Relaxed structures from a DFT study of the Ti adatom on Si-terminated C54 TiSi2(011)

They can include metastable forms and reference structures, such as a clean host or a free molecule. Learned potentials proposed many of the starting structures, and made any amorphous part.

A slab (Si98Ti43), relaxed in r2SCAN with the first 56 atoms held:
141
Lattice="14.3359 -5.9228 0 4.7786 11.8455 0 0 0 24" pbc="T T F"
Si 14.336 -5.202 6.5
Si 5.973 -2.241 6.5
Si 10.752 -2.241 6.5
Si 15.531 -2.241 6.5
Si 4.779 0.721 6.5
Si 9.557 0.721 6.5
Si 14.336 0.721 6.5
Si 5.973 3.682 6.5
Si 10.752 3.682 6.5
Si 15.531 3.682 6.5
Si 4.779 6.643 6.5
Si 9.557 6.643 6.5
Si 14.336 6.643 6.5
Si 5.973 9.605 6.5
Ti 8.363 -3.17 7.462
Ti 13.141 -3.169 7.462
Ti 2.389 -0.208 7.462
Ti 7.168 -0.208 7.462
Ti 11.947 -0.208 7.462
Ti 3.584 2.753 7.462
Ti 8.363 2.753 7.462
Ti 13.141 2.753 7.462
Ti 2.389 5.715 7.462
Ti 7.168 5.715 7.462
Ti 11.947 5.715 7.462
Ti 16.725 5.715 7.462
Ti 3.584 8.676 7.462
Ti 8.363 8.676 7.462
Si 10.752 -4.098 8.424
Si 4.779 -1.137 8.424
Si 9.557 -1.137 8.424
Si 14.336 -1.137 8.424
Si 1.195 1.825 8.424
Si 5.973 1.825 8.424
Si 10.752 1.825 8.424
Si 15.531 1.825 8.424
Si 4.779 4.786 8.424
Si 9.557 4.786 8.424
Si 14.336 4.786 8.424
Si 5.973 7.748 8.424
Si 10.752 7.748 8.424
Si 4.779 10.709 8.424
Si 13.141 -5.098 9.46
Si 7.168 -2.137 9.46
Si 11.947 -2.137 9.46
Si 3.584 0.824 9.46
Si 8.363 0.825 9.46
Si 13.141 0.825 9.46
Si 2.389 3.786 9.46
Si 7.168 3.786 9.46
Si 11.947 3.786 9.46
Si 16.725 3.786 9.46
Si 3.584 6.747 9.46
Si 8.363 6.747 9.46
Si 13.141 6.747 9.46
Si 7.168 9.709 9.46
Ti 9.553 -3.052 10.417
Ti 14.337 -3.058 10.428
Ti 1.198 -0.116 10.42
Ti 5.973 -0.107 10.427
Ti 10.752 -0.103 10.435
Ti 15.535 -0.114 10.445
Ti 4.788 2.853 10.434
Ti 14.331 2.857 10.425
Ti 10.744 5.812 10.442
Ti 15.521 5.818 10.43
Ti 4.779 8.773 10.446
Ti 9.558 8.772 10.434
Ti 9.562 2.858 10.456
Ti 5.951 5.818 10.462
Si 11.94 -3.985 11.359
Si 3.587 -1.05 11.371
Si 13.114 -1.08 11.414
Si 8.372 -1.02 11.384
Si 2.384 1.914 11.366
Si 7.179 1.899 11.384
Si 11.959 1.915 11.401
Si 16.739 1.925 11.419
Si 3.58 4.862 11.415
Si 8.354 4.889 11.406
Si 13.117 4.881 11.399
Si 17.93 4.866 11.372
Si 7.157 7.833 11.399
Si 11.947 7.825 11.39
Si 14.357 -4.989 12.39
Si 14.292 0.89 12.388
Si 15.514 3.888 12.43
Si 10.741 -2.052 12.494
Si 15.509 -2.074 12.517
Si 5.966 -2.048 12.475
Si 4.803 0.914 12.453
Si 9.596 0.939 12.473
Si 10.765 3.849 12.535
Si 5.954 3.859 12.516
Si 9.568 6.846 12.48
Si 14.308 6.832 12.465
Si 4.734 6.863 12.541
Si 5.944 9.793 12.513
Ti 8.348 -2.902 13.319
Ti 2.418 -0.023 13.342
Ti 3.563 2.95 13.329
Ti 8.362 2.99 13.339
Ti 16.725 5.942 13.267
Ti 8.337 8.926 13.339
Ti 13.11 -3.005 13.391
Ti 7.171 -0.037 13.394
Ti 11.946 -0.03 13.405
Ti 13.187 2.967 13.386
Ti 2.382 5.882 13.398
Ti 7.147 5.912 13.413
Ti 17.831 3.061 13.503
Ti 11.944 5.893 13.452
Si 10.781 -3.84 14.205
Si 15.48 1.997 14.19
Si 1.301 2.022 14.298
Si 6.085 2.07 14.278
Si 10.918 2.066 14.345
Si 4.704 4.984 14.295
Si 14.325 5.053 14.336
Si 10.849 8.043 14.255
Si 6.021 8.053 14.295
Si 4.703 -0.88 14.4
Si 9.501 -0.863 14.387
Si 14.241 -0.892 14.416
Si 9.473 5.049 14.396
Si 4.812 11.113 14.421
Si 3.483 1.212 15.28
Si 8.221 1.254 15.285
Si 8.157 7.208 15.3
Si 12.944 7.262 15.311
Si 13.003 -4.899 15.392
Si 13.072 1.223 15.369
Si 16.333 4.924 15.605
Si 14.266 -2.943 15.91
Si 9.55 -2.834 15.898
Si 4.745 3.05 15.914
Si 9.508 3.077 15.907
Si 9.507 9.004 15.909
Si 4.821 9.224 15.943
Si 16.918 2.575 16.058
Ti 14.469 3.125 16.148

A slab (Si98Ti43), relaxed in r2SCAN with the first 56 atoms held:
141
Lattice="14.3359 -5.9228 0 4.7786 11.8455 0 0 0 24" pbc="T T F"
Si 14.336 -5.202 6.5
Si 5.973 -2.241 6.5
Si 10.752 -2.241 6.5
Si 15.531 -2.241 6.5
Si 4.779 0.721 6.5
Si 9.557 0.721 6.5
Si 14.336 0.721 6.5
Si 5.973 3.682 6.5
Si 10.752 3.682 6.5
Si 15.531 3.682 6.5
Si 4.779 6.643 6.5
Si 9.557 6.643 6.5
Si 14.336 6.643 6.5
Si 5.973 9.605 6.5
Ti 8.363 -3.17 7.462
Ti 13.141 -3.169 7.462
Ti 2.389 -0.208 7.462
Ti 7.168 -0.208 7.462
Ti 11.947 -0.208 7.462
Ti 3.584 2.753 7.462
Ti 8.363 2.753 7.462
Ti 13.141 2.753 7.462
Ti 2.389 5.715 7.462
Ti 7.168 5.715 7.462
Ti 11.947 5.715 7.462
Ti 16.725 5.715 7.462
Ti 3.584 8.676 7.462
Ti 8.363 8.676 7.462
Si 10.752 -4.098 8.424
Si 4.779 -1.137 8.424
Si 9.557 -1.137 8.424
Si 14.336 -1.137 8.424
Si 1.195 1.825 8.424
Si 5.973 1.825 8.424
Si 10.752 1.825 8.424
Si 15.531 1.825 8.424
Si 4.779 4.786 8.424
Si 9.557 4.786 8.424
Si 14.336 4.786 8.424
Si 5.973 7.748 8.424
Si 10.752 7.748 8.424
Si 4.779 10.709 8.424
Si 13.141 -5.098 9.46
Si 7.168 -2.137 9.46
Si 11.947 -2.137 9.46
Si 3.584 0.824 9.46
Si 8.363 0.825 9.46
Si 13.141 0.825 9.46
Si 2.389 3.786 9.46
Si 7.168 3.786 9.46
Si 11.947 3.786 9.46
Si 16.725 3.786 9.46
Si 3.584 6.747 9.46
Si 8.363 6.747 9.46
Si 13.141 6.747 9.46
Si 7.168 9.709 9.46
Ti 9.563 -3.063 10.444
Ti 14.331 -3.054 10.422
Ti 1.195 -0.118 10.411
Ti 5.984 -0.116 10.406
Ti 10.748 -0.105 10.439
Ti 15.53 -0.109 10.439
Ti 4.761 2.839 10.427
Ti 14.338 2.855 10.447
Ti 5.965 5.81 10.447
Ti 15.527 5.821 10.438
Ti 4.785 8.768 10.449
Ti 9.559 8.769 10.42
Ti 9.566 2.863 10.455
Ti 10.739 5.821 10.451
Si 11.95 -4.004 11.387
Si 3.593 -1.071 11.406
Si 8.367 -1.023 11.401
Si 13.131 -1.03 11.396
Si 2.375 1.915 11.375
Si 7.173 1.88 11.412
Si 11.956 1.909 11.395
Si 16.729 1.905 11.402
Si 3.573 4.875 11.402
Si 8.368 4.908 11.393
Si 13.129 4.898 11.41
Si 17.908 4.867 11.384
Si 7.198 7.818 11.435
Si 11.943 7.84 11.397
Si 4.746 0.89 12.297
Si 14.293 -5.022 12.376
Si 6.045 -2.024 12.367
Si 15.541 -2.001 12.449
Si 5.958 3.795 12.363
Si 10.758 -2.043 12.515
Si 9.581 0.927 12.481
Si 14.362 0.911 12.492
Si 10.786 3.894 12.534
Si 15.521 3.885 12.483
Si 4.805 6.829 12.501
Si 9.569 6.868 12.516
Si 14.363 6.863 12.473
Si 5.987 9.782 12.47
Ti 8.382 -2.917 13.321
Ti 13.176 -2.93 13.348
Ti 8.384 3.022 13.313
Ti 13.155 2.992 13.34
Ti 17.936 3.007 13.336
Ti 2.351 -0.019 13.355
Ti 7.177 0.046 13.422
Ti 11.967 -0.028 13.429
Ti 3.601 2.88 13.392
Ti 2.389 5.921 13.432
Ti 16.723 5.897 13.402
Ti 11.944 5.98 13.44
Ti 8.395 9.003 13.42
Ti 7.118 5.797 13.46
Si 1.22 2.103 14.017
Si 10.888 -3.814 14.296
Si 10.872 2.082 14.285
Si 15.638 2.152 14.251
Si 4.631 5.092 14.313
Si 6.111 7.991 14.293
Si 10.815 8.23 14.252
Si 14.334 -0.912 14.446
Si 9.464 -0.85 14.368
Si 14.255 5.062 14.352
Si 4.72 11.008 14.379
Si 9.521 5.042 14.45
Si 4.851 0.733 14.676
Si 6.381 3.475 14.766
Si 13.013 -4.691 15.304
Si 13.051 1.256 15.291
Si 8.014 1.466 15.294
Si 8.205 7.059 15.296
Si 3.423 -1.089 15.425
Si 3.322 7.301 15.362
Si 12.86 7.313 15.359
Si 14.505 -2.996 15.927
Si 9.518 -2.79 15.886
Ti 2.571 1.263 15.895
Si 4.475 2.868 15.906
Si 9.596 3.075 15.945
Si 14.297 3.115 15.917
Si 4.756 9.039 15.887
Si 9.454 8.84 16.091

A slab (Si98Ti43), relaxed in r2SCAN with the first 56 atoms held:
141
Lattice="14.3359 -5.9228 0 4.7786 11.8455 0 0 0 24" pbc="T T F"
Si 14.336 -5.202 6.5
Si 5.973 -2.241 6.5
Si 10.752 -2.241 6.5
Si 15.531 -2.241 6.5
Si 4.779 0.721 6.5
Si 9.557 0.721 6.5
Si 14.336 0.721 6.5
Si 5.973 3.682 6.5
Si 10.752 3.682 6.5
Si 15.531 3.682 6.5
Si 4.779 6.643 6.5
Si 9.557 6.643 6.5
Si 14.336 6.643 6.5
Si 5.973 9.605 6.5
Ti 8.363 -3.17 7.462
Ti 13.141 -3.169 7.462
Ti 2.389 -0.208 7.462
Ti 7.168 -0.208 7.462
Ti 11.947 -0.208 7.462
Ti 3.584 2.753 7.462
Ti 8.363 2.753 7.462
Ti 13.141 2.753 7.462
Ti 2.389 5.715 7.462
Ti 7.168 5.715 7.462
Ti 11.947 5.715 7.462
Ti 16.725 5.715 7.462
Ti 3.584 8.676 7.462
Ti 8.363 8.676 7.462
Si 10.752 -4.098 8.424
Si 4.779 -1.137 8.424
Si 9.557 -1.137 8.424
Si 14.336 -1.137 8.424
Si 1.195 1.825 8.424
Si 5.973 1.825 8.424
Si 10.752 1.825 8.424
Si 15.531 1.825 8.424
Si 4.779 4.786 8.424
Si 9.557 4.786 8.424
Si 14.336 4.786 8.424
Si 5.973 7.748 8.424
Si 10.752 7.748 8.424
Si 4.779 10.709 8.424
Si 13.141 -5.098 9.46
Si 7.168 -2.137 9.46
Si 11.947 -2.137 9.46
Si 3.584 0.824 9.46
Si 8.363 0.825 9.46
Si 13.141 0.825 9.46
Si 2.389 3.786 9.46
Si 7.168 3.786 9.46
Si 11.947 3.786 9.46
Si 16.725 3.786 9.46
Si 3.584 6.747 9.46
Si 8.363 6.747 9.46
Si 13.141 6.747 9.46
Si 7.168 9.709 9.46
Ti 9.562 -3.062 10.442
Ti 14.322 -3.077 10.429
Ti 1.199 -0.122 10.428
Ti 5.971 -0.107 10.433
Ti 10.747 -0.112 10.44
Ti 15.516 -0.113 10.444
Ti 4.788 2.856 10.441
Ti 9.561 2.853 10.436
Ti 14.332 2.859 10.431
Ti 5.97 5.818 10.433
Ti 10.75 5.819 10.428
Ti 15.528 5.814 10.438
Ti 4.782 8.781 10.449
Ti 9.561 8.781 10.442
Si 11.955 -4.007 11.409
Si 3.583 -1.035 11.394
Si 8.359 -1.031 11.394
Si 13.12 -1.048 11.417
Si 2.393 1.886 11.404
Si 7.176 1.909 11.391
Si 11.951 1.899 11.401
Si 16.725 1.892 11.394
Si 3.597 4.906 11.362
Si 8.364 4.887 11.384
Si 13.137 4.886 11.389
Si 17.912 4.877 11.394
Si 7.166 7.837 11.385
Si 11.95 7.832 11.382
Si 15.564 -2.07 12.322
Si 14.348 -5.007 12.369
Si 5.964 -2.044 12.504
Si 10.764 -2.049 12.489
Si 4.797 0.927 12.456
Si 9.573 0.921 12.476
Si 14.344 0.887 12.505
Si 5.991 3.881 12.496
Si 10.75 3.881 12.466
Si 15.523 3.85 12.49
Si 4.806 6.837 12.479
Si 9.578 6.843 12.459
Si 14.336 6.847 12.45
Si 5.969 9.822 12.515
Ti 8.365 -2.921 13.329
Ti 3.617 3.033 13.28
Ti 8.366 3.003 13.338
Ti 13.141 2.999 13.334
Ti 17.921 2.98 13.334
Ti 8.367 8.911 13.325
Ti 13.217 -3.02 13.428
Ti 2.409 0.021 13.396
Ti 7.163 -0.023 13.416
Ti 2.377 5.863 13.396
Ti 7.184 5.907 13.397
Ti 11.938 5.891 13.398
Ti 16.678 5.895 13.381
Ti 11.924 -0.028 13.462
Si 10.848 -3.797 14.226
Si 10.847 2.148 14.242
Si 6.062 2.103 14.269
Si 15.642 2.075 14.285
Si 6.108 8.029 14.273
Si 10.869 8.022 14.263
Si 4.678 -0.854 14.352
Si 9.483 -0.875 14.396
Si 14.196 -0.734 14.419
Si 4.728 5.056 14.428
Si 9.484 5.06 14.389
Si 14.264 5.063 14.369
Si 4.535 10.911 14.497
Si 1.647 3.649 14.746
Si 0.689 1.297 14.805
Si 8.209 1.274 15.29
Si 3.129 1.53 15.297
Si 3.409 7.15 15.297
Si 8.22 7.196 15.301
Si 12.976 7.189 15.283
Si 12.843 1.4 15.393
Si 12.663 -4.78 15.532
Si 9.512 -2.849 15.902
Si 4.785 3.1 15.94
Si 9.507 3.101 15.913
Si 14.308 3.127 15.886
Si 4.746 8.933 15.944
Si 9.521 9.025 15.882
Ti 13.948 -2.757 16.045

A slab (Si98Ti43), relaxed in r2SCAN with the first 56 atoms held:
141
Lattice="14.3359 -5.9228 0 4.7786 11.8455 0 0 0 24" pbc="T T F"
Si 14.336 -5.202 6.5
Si 5.973 -2.241 6.5
Si 10.752 -2.241 6.5
Si 15.531 -2.241 6.5
Si 4.779 0.721 6.5
Si 9.557 0.721 6.5
Si 14.336 0.721 6.5
Si 5.973 3.682 6.5
Si 10.752 3.682 6.5
Si 15.531 3.682 6.5
Si 4.779 6.643 6.5
Si 9.557 6.643 6.5
Si 14.336 6.643 6.5
Si 5.973 9.605 6.5
Ti 8.363 -3.17 7.462
Ti 13.141 -3.169 7.462
Ti 2.389 -0.208 7.462
Ti 7.168 -0.208 7.462
Ti 11.947 -0.208 7.462
Ti 3.584 2.753 7.462
Ti 8.363 2.753 7.462
Ti 13.141 2.753 7.462
Ti 2.389 5.715 7.462
Ti 7.168 5.715 7.462
Ti 11.947 5.715 7.462
Ti 16.725 5.715 7.462
Ti 3.584 8.676 7.462
Ti 8.363 8.676 7.462
Si 10.752 -4.098 8.424
Si 4.779 -1.137 8.424
Si 9.557 -1.137 8.424
Si 14.336 -1.137 8.424
Si 1.195 1.825 8.424
Si 5.973 1.825 8.424
Si 10.752 1.825 8.424
Si 15.531 1.825 8.424
Si 4.779 4.786 8.424
Si 9.557 4.786 8.424
Si 14.336 4.786 8.424
Si 5.973 7.748 8.424
Si 10.752 7.748 8.424
Si 4.779 10.709 8.424
Si 13.141 -5.098 9.46
Si 7.168 -2.137 9.46
Si 11.947 -2.137 9.46
Si 3.584 0.824 9.46
Si 8.363 0.825 9.46
Si 13.141 0.825 9.46
Si 2.389 3.786 9.46
Si 7.168 3.786 9.46
Si 11.947 3.786 9.46
Si 16.725 3.786 9.46
Si 3.584 6.747 9.46
Si 8.363 6.747 9.46
Si 13.141 6.747 9.46
Si 7.168 9.709 9.46
Ti 9.56 -3.066 10.444
Ti 14.312 -3.082 10.409
Ti 1.202 -0.127 10.425
Ti 10.748 -0.119 10.429
Ti 15.52 -0.103 10.434
Ti 4.789 2.845 10.449
Ti 9.552 2.856 10.418
Ti 5.97 5.811 10.441
Ti 10.758 5.831 10.413
Ti 15.541 5.827 10.436
Ti 9.56 8.78 10.444
Ti 5.953 -0.109 10.457
Ti 14.339 2.861 10.461
Ti 4.786 8.783 10.465
Si 11.964 -4 11.423
Si 8.323 -1.065 11.395
Si 13.105 -1.061 11.419
Si 2.407 1.868 11.424
Si 7.172 1.907 11.384
Si 11.947 1.905 11.387
Si 16.718 1.911 11.389
Si 3.602 4.904 11.359
Si 8.364 4.898 11.367
Si 13.148 4.91 11.378
Si 17.92 4.883 11.431
Si 7.181 7.827 11.382
Si 11.961 7.828 11.391
Si 3.57 -1.04 11.451
Si 15.59 -2.062 12.212
Si 14.34 -4.954 12.321
Si 9.489 0.862 12.394
Si 10.746 4.014 12.362
Si 5.953 -2.063 12.521
Si 10.758 -2.041 12.51
Si 4.782 0.938 12.507
Si 14.281 0.854 12.467
Si 5.982 3.857 12.504
Si 15.551 3.971 12.488
Si 4.803 6.829 12.464
Si 9.605 6.832 12.474
Si 14.358 6.851 12.462
Si 5.997 9.829 12.537
Ti 8.382 -2.924 13.336
Ti 3.579 3.039 13.348
Ti 8.4 3.006 13.319
Ti 8.361 8.874 13.345
Ti 13.178 -2.933 13.425
Ti 16.674 -0.073 13.398
Ti 7.155 -0.026 13.428
Ti 11.906 0.013 13.441
Ti 17.895 2.922 13.372
Ti 13.163 3.009 13.351
Ti 7.212 5.872 13.402
Ti 11.992 5.894 13.421
Ti 2.383 0.104 13.479
Ti 16.8 5.957 13.45
Si 10.769 2.213 13.855
Si 15.557 2.152 14.105
Si 10.817 -3.815 14.246
Si 4.69 -0.911 14.313
Si 6.132 2.155 14.305
Si 6.139 7.973 14.289
Si 10.897 7.998 14.287
Si 9.493 -0.859 14.407
Si 9.565 5.02 14.437
Si 4.808 5.117 14.364
Si 4.719 10.744 14.443
Si 15.518 -2.383 14.524
Si 14.375 5.1 14.471
Si 14.141 -0.484 14.58
Si 14.543 -4.748 14.671
Si 8.289 1.244 15.284
Si 8.305 7.133 15.293
Si 13.029 7.202 15.308
Si 3.335 7.188 15.388
Si 2.613 1.909 15.48
Si 12.153 1.689 15.609
Si 9.528 -2.818 15.923
Si 9.796 2.978 15.896
Si 14.142 2.99 15.884
Si 4.747 3.067 15.93
Si 9.547 8.987 15.906
Ti 2.888 4.648 15.974
Si 4.852 8.886 15.998
Si 15.424 0.75 16.188

A slab (Si98Ti43), relaxed in r2SCAN with the first 56 atoms held:
141
Lattice="14.3359 -5.9228 0 4.7786 11.8455 0 0 0 24" pbc="T T F"
Si 14.336 -5.202 6.5
Si 5.973 -2.241 6.5
Si 10.752 -2.241 6.5
Si 15.531 -2.241 6.5
Si 4.779 0.721 6.5
Si 9.557 0.721 6.5
Si 14.336 0.721 6.5
Si 5.973 3.682 6.5
Si 10.752 3.682 6.5
Si 15.531 3.682 6.5
Si 4.779 6.643 6.5
Si 9.557 6.643 6.5
Si 14.336 6.643 6.5
Si 5.973 9.605 6.5
Ti 8.363 -3.17 7.462
Ti 13.141 -3.169 7.462
Ti 2.389 -0.208 7.462
Ti 7.168 -0.208 7.462
Ti 11.947 -0.208 7.462
Ti 3.584 2.753 7.462
Ti 8.363 2.753 7.462
Ti 13.141 2.753 7.462
Ti 2.389 5.715 7.462
Ti 7.168 5.715 7.462
Ti 11.947 5.715 7.462
Ti 16.725 5.715 7.462
Ti 3.584 8.676 7.462
Ti 8.363 8.676 7.462
Si 10.752 -4.098 8.424
Si 4.779 -1.137 8.424
Si 9.557 -1.137 8.424
Si 14.336 -1.137 8.424
Si 1.195 1.825 8.424
Si 5.973 1.825 8.424
Si 10.752 1.825 8.424
Si 15.531 1.825 8.424
Si 4.779 4.786 8.424
Si 9.557 4.786 8.424
Si 14.336 4.786 8.424
Si 5.973 7.748 8.424
Si 10.752 7.748 8.424
Si 4.779 10.709 8.424
Si 13.141 -5.098 9.46
Si 7.168 -2.137 9.46
Si 11.947 -2.137 9.46
Si 3.584 0.824 9.46
Si 8.363 0.825 9.46
Si 13.141 0.825 9.46
Si 2.389 3.786 9.46
Si 7.168 3.786 9.46
Si 11.947 3.786 9.46
Si 16.725 3.786 9.46
Si 3.584 6.747 9.46
Si 8.363 6.747 9.46
Si 13.141 6.747 9.46
Si 7.168 9.709 9.46
Ti 9.552 -3.063 10.418
Ti 14.313 -3.086 10.423
Ti 1.202 -0.135 10.433
Ti 10.756 -0.099 10.403
Ti 9.561 2.863 10.421
Ti 14.339 2.862 10.447
Ti 5.97 5.811 10.441
Ti 10.758 5.835 10.424
Ti 15.532 5.806 10.431
Ti 5.961 -0.107 10.452
Ti 15.513 -0.102 10.455
Ti 4.791 2.855 10.457
Ti 4.789 8.776 10.463
Ti 9.568 8.773 10.465
Si 13.121 -0.987 11.341
Si 11.93 -4.027 11.366
Si 8.318 -1.074 11.383
Si 2.407 1.864 11.422
Si 7.171 1.917 11.392
Si 11.957 1.926 11.384
Si 16.723 1.889 11.408
Si 3.603 4.913 11.378
Si 8.364 4.902 11.383
Si 13.145 4.894 11.392
Si 17.902 4.855 11.419
Si 7.183 7.812 11.4
Si 11.973 7.838 11.402
Si 3.578 -1.035 11.451
Si 15.626 -2.087 12.25
Si 14.311 -5.01 12.328
Si 10.758 -1.985 12.382
Si 9.468 0.863 12.358
Si 10.754 3.987 12.403
Si 14.36 6.84 12.442
Si 5.968 -2.062 12.538
Si 4.8 0.934 12.498
Si 5.995 3.863 12.53
Si 15.531 3.86 12.53
Si 4.82 6.817 12.504
Si 9.626 6.841 12.501
Si 5.993 9.82 12.548
Si 14.317 0.854 12.557
Ti 13.246 -2.895 13.219
Ti 8.448 -2.904 13.346
Ti 17.899 2.943 13.345
Ti 3.591 3.019 13.32
Ti 8.41 3.002 13.338
Ti 8.37 8.888 13.346
Ti 7.175 -0.029 13.42
Ti 13.132 2.995 13.379
Ti 2.366 5.842 13.44
Ti 7.217 5.865 13.438
Ti 12.004 5.913 13.419
Ti 16.766 5.912 13.421
Ti 11.938 -0.046 13.458
Ti 2.369 0.091 13.488
Si 10.741 2.138 13.869
Si 10.938 -3.737 14.098
Si 4.677 -0.892 14.327
Si 15.591 2.091 14.325
Si 6.127 7.967 14.295
Si 10.974 8.03 14.344
Si 9.531 -0.808 14.407
Si 6.103 2.099 14.352
Si 9.588 5.023 14.447
Si 14.342 5.099 14.44
Si 4.681 10.778 14.422
Si 4.722 5.04 14.466
Si 15.628 -2.383 14.615
Si 14.2 -0.609 14.638
Si 14.438 -4.709 14.767
Si 8.309 1.232 15.302
Si 3.385 7.166 15.317
Si 8.322 7.161 15.294
Si 13.169 7.187 15.295
Si 2.717 1.82 15.421
Ti 12.752 -2.798 15.703
Si 12.159 1.955 15.73
Si 9.733 -2.816 15.894
Si 9.755 2.987 15.934
Si 4.683 3.098 15.902
Si 14.214 3.18 15.904
Si 9.556 9.012 15.913
Si 4.796 8.891 15.971
Si 12.419 -0.336 16.128

A slab (Si98Ti43), relaxed in r2SCAN with the first 56 atoms held:
141
Lattice="14.3359 -5.9228 0 4.7786 11.8455 0 0 0 24" pbc="T T F"
Si 14.336 -5.202 6.5
Si 5.973 -2.241 6.5
Si 10.752 -2.241 6.5
Si 15.531 -2.241 6.5
Si 4.779 0.721 6.5
Si 9.557 0.721 6.5
Si 14.336 0.721 6.5
Si 5.973 3.682 6.5
Si 10.752 3.682 6.5
Si 15.531 3.682 6.5
Si 4.779 6.643 6.5
Si 9.557 6.643 6.5
Si 14.336 6.643 6.5
Si 5.973 9.605 6.5
Ti 8.363 -3.17 7.462
Ti 13.141 -3.169 7.462
Ti 2.389 -0.208 7.462
Ti 7.168 -0.208 7.462
Ti 11.947 -0.208 7.462
Ti 3.584 2.753 7.462
Ti 8.363 2.753 7.462
Ti 13.141 2.753 7.462
Ti 2.389 5.715 7.462
Ti 7.168 5.715 7.462
Ti 11.947 5.715 7.462
Ti 16.725 5.715 7.462
Ti 3.584 8.676 7.462
Ti 8.363 8.676 7.462
Si 10.752 -4.098 8.424
Si 4.779 -1.137 8.424
Si 9.557 -1.137 8.424
Si 14.336 -1.137 8.424
Si 1.195 1.825 8.424
Si 5.973 1.825 8.424
Si 10.752 1.825 8.424
Si 15.531 1.825 8.424
Si 4.779 4.786 8.424
Si 9.557 4.786 8.424
Si 14.336 4.786 8.424
Si 5.973 7.748 8.424
Si 10.752 7.748 8.424
Si 4.779 10.709 8.424
Si 13.141 -5.098 9.46
Si 7.168 -2.137 9.46
Si 11.947 -2.137 9.46
Si 3.584 0.824 9.46
Si 8.363 0.825 9.46
Si 13.141 0.825 9.46
Si 2.389 3.786 9.46
Si 7.168 3.786 9.46
Si 11.947 3.786 9.46
Si 16.725 3.786 9.46
Si 3.584 6.747 9.46
Si 8.363 6.747 9.46
Si 13.141 6.747 9.46
Si 7.168 9.709 9.46
Ti 9.546 -3.066 10.426
Ti 14.314 -3.062 10.418
Ti 1.194 -0.112 10.438
Ti 5.952 -0.11 10.445
Ti 10.747 -0.112 10.438
Ti 15.533 -0.1 10.421
Ti 4.783 2.835 10.433
Ti 9.563 2.853 10.434
Ti 5.984 5.811 10.42
Ti 10.759 5.811 10.424
Ti 15.533 5.817 10.441
Ti 9.548 8.796 10.449
Ti 14.347 2.853 10.462
Ti 4.788 8.787 10.458
Si 11.947 -4.004 11.409
Si 8.345 -1.037 11.399
Si 13.133 -1.031 11.404
Si 7.168 1.904 11.379
Si 11.95 1.917 11.375
Si 16.73 1.925 11.379
Si 3.61 4.841 11.371
Si 8.383 4.89 11.359
Si 13.139 4.876 11.395
Si 17.91 4.883 11.448
Si 7.175 7.827 11.375
Si 11.952 7.82 11.384
Si 3.549 -1.011 11.451
Si 2.37 1.909 11.462
Si 14.294 -4.912 12.313
Si 15.545 -2.008 12.288
Si 9.53 0.937 12.425
Si 4.803 6.818 12.435
Si 9.594 6.835 12.446
Si 14.331 6.843 12.447
Si 5.984 -2.059 12.486
Si 10.71 -2.057 12.464
Si 4.783 0.935 12.478
Si 14.347 0.868 12.477
Si 5.97 3.866 12.472
Si 10.766 3.854 12.498
Si 15.55 3.882 12.543
Si 5.987 9.837 12.527
Ti 8.36 -2.934 13.329
Ti 8.38 3.013 13.312
Ti 13.147 2.964 13.347
Ti 2.449 5.89 13.318
Ti 7.199 5.884 13.349
Ti 8.361 8.88 13.331
Ti 13.074 -2.834 13.426
Ti 7.144 -0.004 13.41
Ti 11.872 -0.02 13.353
Ti 3.59 2.976 13.442
Ti 11.952 5.879 13.41
Ti 3.581 8.831 13.393
Ti 2.328 0.127 13.484
Ti 16.762 5.937 13.458
Si 15.596 2.064 14.215
Si 6.113 2.181 14.24
Si 6.119 7.972 14.249
Si 10.758 -3.849 14.255
Si 10.808 2.06 14.262
Si 4.844 5.125 14.318
Si 10.873 7.993 14.258
Si 4.694 -0.974 14.378
Si 9.453 -0.844 14.367
Si 9.503 5.05 14.391
Si 14.298 5.048 14.432
Si 4.731 10.752 14.448
Si 15.167 -1.66 14.581
Si 14.316 -4.736 14.682
Si 12.993 1.237 15.284
Si 8.171 1.285 15.309
Si 8.229 7.137 15.27
Si 12.997 7.19 15.298
Si 12.979 -1.109 15.444
Si 3.899 0.994 15.418
Si 1.916 2.204 15.521
Si 3.235 7.149 15.465
Si 9.473 -2.819 15.915
Si 14.335 3.042 15.948
Si 9.51 3.081 15.897
Ti 2.952 4.612 15.857
Si 9.536 8.939 15.92
Si 4.916 3.024 16.027
Si 4.8 8.864 15.957
